Calculated properties

At the Boltzmann equation in r2SCAN level, LuCuZnAs2 [P2/m] shows a share of the lattice thermal conductivity that is tunnelling between modes at 300 K by the Boltzmann equation in r2SCAN of 6.79 % and a mean width of the phonons, as a share of their frequency, at 300 K by the Boltzmann equation in r2SCAN of 4.14 %. At the DFT-r2SCAN level, Sc4MgB4ON2 [P3m1] shows a shear modulus of 135 GPa and a Young's modulus of 327 GPa. At the r2SCAN+rVV10 level, rhombohedral ScIn17N18 [R3m] (temperature: 300, grain: 20) shows a lattice thermal conductivity in its best direction at 300 K by the Boltzmann equation in r2SCAN of 63.28 W/(m K), a mean lattice thermal conductivity with one isotope of each element at 300 K by the Boltzmann equation in r2SCAN of 58.08 W/(m K), a share of the heat-carrying phonons' scattering that is by four-phonon collisions at 300 K by the Boltzmann equation in r2SCAN of 7.3 %, a free path beyond which half of the heat is carried at 300 K by the Boltzmann equation in r2SCAN of 341.1 nm, a lattice thermal conductivity along a at 300 K by the Boltzmann equation in r2SCAN of 54.93 W/(m K) and a lattice thermal conductivity along b at 300 K by the Boltzmann equation in r2SCAN of 54.93 W/(m K). According to DFT-r2SCAN, monoclinic Ca4LaBiTa2O12 [P21] has a magnetic moment of 0.00 μB per atom. According to DFT-r2SCAN, Sr7CaTa6V2O24 [R32] (wavelength: 555, thickness: 200) has a redness a* of 26, a yellowness b* of 10, a chroma C* of 28, a share of sunlight that a flat surface absorbs of 70 %, a transmittance of daylight through a film 200 nm thick of 13 % and a width of the hyperbolic range of photon energy of 0.00 eV. At the a calculation of effective masses (r2SCAN on HSE06's structure, without spin-orbit coupling) level, HfTa7SbTeO25 [Amm2] (remark: or more) shows an electron mass in the heaviest direction of 50 mₑ and a hole mass in the heaviest direction of 50 mₑ. According to DFT-HSE06, rhombohedral alumina [R3m] (temperature: 300, grain: 20) has a lattice thermal conductivity along c at 300 K by the Boltzmann equation in HSE06 of 17.39 W/(m K). In the lab, Al2O3 (sapphire, R-3c) shows a thermal conductivity of 40 W/(m K) (single crystal, along c, 298 K). At the DFT-r2SCAN level, hexagonal Ti2InP [P63/mmc] shows a magnetic moment of 0.00 μB per atom. At the DFT-HSE06 level, Pb7Sb2F20 [Imm2] shows a calculated band gap of 5.72 eV. According to DFT-r2SCAN, AgIr3O8 [P2] has a magnetic moment of 0.00 μB per atom. At the r2SCAN+rVV10 level, triclinic NbTe3I [P-1] shows a bulk modulus of 16 GPa. At the r2SCAN+rVV10 level, the (001) orthorhombic vanadium dioxyfluoride surface [Pnma] shows a surface energy of 0.27 J/m².